DFT results

The recoil ejection of F from the surface of reconstructed bare monoclinic HfO₂(001) with 5.7 nm⁻² of O sites then each taken by 2 F (outermost F atom with 1 F-Hf bond to the surface, 8.017 eV recoil along the outward surface normal, 1.06 nm² cell, 0 K, single trajectory) was studied in r2SCAN molecular dynamics (remark: the fragment may still share charge with the slab where its flight was stopped), where its maximum attractive force on the departing F atom equals 3.73 eV/Å, its outward z-displacement of F at max. force equals 0.54 Å, its ejection angle from the surface normal as the F clears the surface equals 11 °, its parallel kinetic energy E_∥ of F on clearing the surface equals 0.07 eV, its lattice kinetic energy as the departing F atom clears the slab equals 0.24 eV and its largest slab-atom displacement at the moment the ejected F comes clear equals 0.25 Å.
The recoil ejection of F from the surface of fluorinated bixbyite In2O3(111), with 3.4 bridging F per nm² (kick 50° from the outward normal at a random open azimuth to the F atom, which has 2 F-In bonds to the surface and is outermost, 1.78 nm² cell at 0 K, one trajectory after a recoil of 9.617 eV) was studied in r2SCAN molecular dynamics, where its maximum attractive force on the departing F atom equals 2.26 eV/Å, its outward z-displacement of F at max. force equals 1.01 Å, its ejection angle from the surface normal as the F clears the surface equals 65 °, its parallel kinetic energy E_∥ of F on clearing the surface equals 3.68 eV, its lattice kinetic energy as the departing F atom clears the slab equals 0.69 eV and its largest slab-atom displacement at the moment the ejected F comes clear equals 0.38 Å.
Within r2SCAN molecular dynamics, the recoil ejection of F from the surface of rearranged form of amorphous InGaZnO4 with OH, then modified (OH replaced by F: 1.7 per nm²) (kick along the outward normal to the F atom, which has 1 F-In bond to the surface and lies 0.55 Å below the highest atom, 1.16 nm² cell at 0 K, one trajectory after a recoil of 5.819 eV) (remark: the fragment may still share charge with the slab where its flight was stopped; a learned potential made the glass) is found to have a maximum attractive force on the departing F atom of 2.23 eV/Å, an outward z-displacement of F at max. force of 0.63 Å, an ejection angle from the surface normal as the F clears the surface of 22 °, a parallel kinetic energy E_∥ of F on clearing the surface of 0.24 eV, a lattice kinetic energy as the departing F atom clears the slab of 0.19 eV and a largest slab-atom displacement at the moment the ejected F comes clear of 0.93 Å.